First-principles data

[LDA] Hg9BeMg2S6Te6 in Cm, #8 (remark: doubtful: it includes the strain energy of another functional's geometry): ΔH_mix relative to BeHg3S2Te2 (R3m) and MgHg3S2Te2 (R3m) = -6.305 meV atom⁻¹